- Au1 Ga1 Mg4 in R-3m, Mössbauer hyperfine parameters of 197Au: r2SCAN quadrupole splitting (Au) -0.03 mm/s, field gradient Vzz (Au) -0.26 ×10²¹ V/m², field gradient's asymmetry (Au) 0.00
- Ba2 Cu3 S6 V1 in C2/c: GW (G0W0 from r²SCAN) calculated least direct gap 1.52 eV, calculated band gap with spin-orbit coupling 1.42 eV, calculated least direct gap with spin-orbit coupling 1.52 eV
- Br6 Cr1 Mg2 in C2/m: r²SCAN + SOC magnetic anisotropy constant 0.15 MJ/m³, magnetic anisotropy energy 0.22 meV per magnetic atom
- Sc4Ru7Ge6 in Im-3m: r2SCAN lowest plasmon 20.22 eV
- Mn1 O11 P4 in P2_1/c, 300 K: r²SCAN+U median free path (heat carriers) 3.1 nm, median speed (heat carriers) 1.7 km/s, median lifetime (heat carriers) 1.9 ps
- Al1 Mo4 V5 in P4/mmm: r2SCAN universal anisotropy index 0.34
- Ba1 Ga1 Mg2 Pt1 in P4/mmm: r2SCAN field gradient Vzz (Ba) -0.78 ×10²¹ V/m², field gradient's asymmetry (Ba) 0.00, quadrupole coupling size (Ba) 4.47 MHz, highest NQR line (Ba) 2.24 MHz, field gradient's asymmetry (Mg) 0.24
- Mn2 V1 Zn1 in P4/mmm: r²SCAN + SOC orbital moments (spins along c, Mn) 0.008 μB, orbital moments (spins along a, Mn) 0.006 μB
- Ruddlesden-Popper Sr2TiO4 in I4/mmm, Al at the Ti position, in the growth regime where the defect forms most readily: r²SCAN with HSE06 band edges (remark: further charges may be stable) formation energy with Fermi level at valence band top (charge 0) 0.78 eV, formation energy with Fermi level at valence band top (charge -1) 1.64 eV
- Au1 Ir2 Te3 Y6 in C2/m, Mössbauer hyperfine parameters of 193Ir: r²SCAN+rVV10 quadrupole splitting (Ir) 1.14 mm/s, field gradient Vzz (Ir) 7.38 ×10²¹ V/m², field gradient's asymmetry (Ir) 0.11
- amorphous HfSiO4, Au at an interstitial site, mean value for the sites sampled: HSE06 (remark: this method missed its lab check; a learned potential made the glass) vertical level above valence band (charge +2 to +1) 2.63 eV, vertical level below conduction band (charge +2 to +1) 3.32 eV, vertical level above valence band (charge +1 to 0) 5.67 eV, vertical level below conduction band (charge +1 to 0) 0.30 eV
- Ag2 Au1 Zn8 in C2/m, Mössbauer hyperfine parameters of 197Au: r2SCAN quadrupole splitting (Au) 2.84 mm/s, field gradient Vzz (Au) 25.8 ×10²¹ V/m², field gradient's asymmetry (Au) 0.49
- Cr1 Mn1 Ru1 Si1 in I-4m2: r2SCAN plasma frequency 3.60 eV, rms Fermi velocity 3.89 ×10⁵ m/s, resistivity times mean free path 16.1 ×10⁻¹⁶ Ω m², lowest plasma frequency 3.11 eV, highest plasma frequency 4.43 eV, resistivity times mean free path along best axis 12.0 ×10⁻¹⁶ Ω m²
- ZnGe0.5Si0.5As2 in I-42d, random mixed crystal: HSE06 calculated gap bowing 0.24 eV
- Br8 Fe2 Sn1 in C2/m: r²SCAN + SOC magnetic anisotropy constant 0.042 MJ/m³, magnetic anisotropy energy 0.047 meV per magnetic atom
- Ir1 La2 Te1 in R-3m: r²SCAN+rVV10 quadrupole coupling size (Ir) 181 MHz, highest NQR line (Ir) 90.7 MHz